Formula & Case & Theory & Remark & Result \\
\hline
reaction RuCp2* + O* → Ru(Cp)* + cyclo[CH(O)CHCHCHCH]* on Ru(10-11) & - & optB88-vdW//rev-vdW-DF2 & this method puts whole depositions too far uphill & reaction energy with each species adsorbed separately -1.83 eV \\
surface decomposition of SiBr2Cl2* to SiBr2Cl* + Cl* on the Si termination of tetragonal-phase WSi2(112) & - & r²SCAN+rVV10//rev-vdW-DF2 & not checked against measurements & reaction energy with each species adsorbed separately -1.71 eV \\
the reaction Al(CH3CH(CH2)CH3)(Me-amd)* → Al(CH3CH(CH2)CH3)* + Me-amd* on Al/Rh-terminated RhAl(110) & Me-amd: N,N'-dimethylacetamidinate & optB88-vdW//rev-vdW-DF2 & this method puts whole depositions too far uphill & reaction energy with each species adsorbed separately 0.37 eV \\
surface reaction cyclo[C(CH2CH3)CH2CH2CH2CH2CH](ads) → cyclo[C(CH2CH3)CH2CH2CH2CHCH](ads) + H(ads) on Mo(321) & - & RPBE//rev-vdW-DF2 & not checked against measurements & reaction energy with each species adsorbed separately -0.83 eV \\
reaction CH* → C* + H* on Si-terminated IrSi(011) (axes b < a < c) & - & rev-vdW-DF2 & not checked against measurements & reaction energy with each species adsorbed separately 0.70 eV \\
Rh(111) whose terrace holds 4.0 F atoms per nm² & etch step *RhF3 + *F → RhF4(g) (the Rh is an adatom, and takes F from the terrace), 0.99 nm² supercell & r²SCAN+rVV10 & not checked against measurements; r2SCAN+rVV10's magnetism here may be an artefact & reaction energy with the products still adsorbed -0.37 eV; reaction energy with the product kept adsorbed in its lowest-energy geometry found -0.52 eV \\
the reaction Al(N(CH3)2)2(Me-amd)* → Al(N(CH3)2)2* + Me-amd* on Al/Sc-terminated Al3Sc(111) & Me-amd: N,N'-dimethylacetamidinate & RPBE//rev-vdW-DF2 & this method puts whole depositions too far uphill & reaction energy with each species adsorbed separately 0.00 eV \\
Ta(CH3)2Cl2* + CH2* formation from Ta(CH2)(CH3)2Cl2* on the (10-11) plane of ε-TaN with a terminating N layer & - & rev-vdW-DF2 & this method puts whole depositions too far uphill & reaction energy with each species adsorbed separately -0.56 eV \\
elementary step WCl5* + Si* → WCl4* + SiCl* on W(110) & - & optB88-vdW//rev-vdW-DF2 & this method puts whole depositions too far uphill & reaction energy with each species adsorbed separately -0.19 eV \\
cleavage of fluorine from surface-bound CH3F, with CH3 and F both staying adsorbed, on RuAl(100) terminated by aluminum & - & optB88-vdW//rev-vdW-DF2 & not checked against measurements & reaction energy with each species adsorbed separately -2.87 eV \\
a-SiO2 slab carrying 1.4 free OH per nm² of surface & etch step (*O)3Si(OH) + HF(g) + HF(g) → (*O)2SiF(OH) + *OH + HF(g) (HF breaking the Si-O back bond, with a second HF as the proton's relay), Si site with initial Si-O bond lengths of 1.62, 1.63, 1.65 and 1.66 Å, cleavage of the 1.66 Å bond, 1.45 nm² surface cell & HSE06-D3(BJ)//r²SCAN+rVV10 & not checked against measurements; one patch of a glass that a learned potential made; one site of one small amorphous model; the surface is metastable, as it has a lower form & ΔE (separated reactants → separated products) -2.01 eV; relative energy of the adsorbed product state (separated reactants = 0) -2.47 eV; desorption energy of the gas-phase product 0.46 eV \\
Ti(NH)F2* dissociation to TiNF2* + H* on the TiN(100) surface exposing both N and Ti & - & RPBE//rev-vdW-DF2 & this method puts whole depositions too far uphill & reaction energy with each species adsorbed separately 0.84 eV \\